r2SCAN meta-GGA predicts that ZrIrSi (P$\bar{6}$2m, No. 189) has a volume-normalized absorption cross section of a small nanosphere in water (400–700 nm) of 10 μm²/μm³ and a volume-normalized absorption cross section of a small nanosphere in water (700–1350 nm) of 4.1 μm²/μm³.
r2SCAN meta-GGA predicts that Zr$_5$AgBi$_3$ (P6$_3$/mcm, No. 193) has a volume-normalized absorption cross section of a small nanosphere in water (400–700 nm) of 15 μm²/μm³ and a volume-normalized absorption cross section of a small nanosphere in water (700–1350 nm) of 5.4 μm²/μm³.
r2SCAN meta-GGA gives W$_3$Rh$_2$Ir$_3$ (Immm, No. 71) a volume-normalized absorption cross section of a small nanosphere in water (400–700 nm) of 7.5 μm²/μm³ and a volume-normalized absorption cross section of a small nanosphere in water (700–1350 nm) of 2.9 μm²/μm³.
r2SCAN meta-GGA gives Hf3N2 (R3m) a volume-normalized absorption cross section of a small nanosphere in water (400–700 nm) of 22 μm²/μm³ and a volume-normalized absorption cross section of a small nanosphere in water (700–1350 nm) of 6.5 μm²/μm³.
r2SCAN meta-GGA predicts that MgRuZn$_2$ (P4/mmm, No. 123) has a volume-normalized absorption cross section of a small nanosphere in water (400–700 nm) of 16 μm²/μm³ and a volume-normalized absorption cross section of a small nanosphere in water (700–1350 nm) of 9.0 μm²/μm³.
r2SCAN meta-GGA predicts that Co$_2$Al (Cmcm, No. 63) has a volume-normalized absorption cross section of a small nanosphere in water (400–700 nm) of 19 μm²/μm³ and a volume-normalized absorption cross section of a small nanosphere in water (700–1350 nm) of 6.4 μm²/μm³.
r2SCAN meta-GGA predicts that CaGa$_4$Al (P6/mmm, No. 191) has a volume-normalized absorption cross section of a small nanosphere in water (400–700 nm) of 7.0 μm²/μm³ and a volume-normalized absorption cross section of a small nanosphere in water (700–1350 nm) of 2.5 μm²/μm³.
r2SCAN meta-GGA gives Ca2ZnGe3 (Pmm2) a volume-normalized absorption cross section of a small nanosphere in water (400–700 nm) of 11 μm²/μm³ and a volume-normalized absorption cross section of a small nanosphere in water (700–1350 nm) of 11 μm²/μm³.
r2SCAN meta-GGA gives RhPt$_2$Zn (Cmmm, No. 65) a volume-normalized absorption cross section of a small nanosphere in water (400–700 nm) of 15 μm²/μm³ and a volume-normalized absorption cross section of a small nanosphere in water (700–1350 nm) of 2.7 μm²/μm³.
r2SCAN meta-GGA predicts that Sc$_4$NiSi$_8$ (Pmm2, No. 25) has a volume-normalized absorption cross section of a small nanosphere in water (400–700 nm) of 13 μm²/μm³ and a volume-normalized absorption cross section of a small nanosphere in water (700–1350 nm) of 6.2 μm²/μm³.
r2SCAN+rVV10 gives Ba2AuTe2F2 (P-4m2) a volume-normalized absorption cross section of a small nanosphere in water (400–700 nm) of 4.8 μm²/μm³ and a volume-normalized absorption cross section of a small nanosphere in water (700–1350 nm) of 8.1 μm²/μm³.
r2SCAN meta-GGA gives ScNiAs (P63mc) a volume-normalized absorption cross section of a small nanosphere in water (400–700 nm) of 11 μm²/μm³ and a volume-normalized absorption cross section of a small nanosphere in water (700–1350 nm) of 2.5 μm²/μm³.
r2SCAN meta-GGA gives BaPdAl (P2$_1$3, No. 198) a volume-normalized absorption cross section of a small nanosphere in water (400–700 nm) of 24 μm²/μm³ and a volume-normalized absorption cross section of a small nanosphere in water (700–1350 nm) of 7.1 μm²/μm³.
r2SCAN meta-GGA gives CuAu (C2/m, No. 12) a volume-normalized absorption cross section of a small nanosphere in water (400–700 nm) of 28 μm²/μm³ and a volume-normalized absorption cross section of a small nanosphere in water (700–1350 nm) of 1.9 μm²/μm³.
r2SCAN meta-GGA predicts that Ca$_3$ScHf$_2$As$_6$ (C2/m, No. 12) has a volume-normalized absorption cross section of a small nanosphere in water (400–700 nm) of 18 μm²/μm³ and a volume-normalized absorption cross section of a small nanosphere in water (700–1350 nm) of 5.7 μm²/μm³.
r2SCAN meta-GGA gives Sr$_3$Ca$_4$Sn$_3$N$_2$ (Cmmm, No. 65) a volume-normalized absorption cross section of a small nanosphere in water (400–700 nm) of 13 μm²/μm³ and a volume-normalized absorption cross section of a small nanosphere in water (700–1350 nm) of 4.5 μm²/μm³.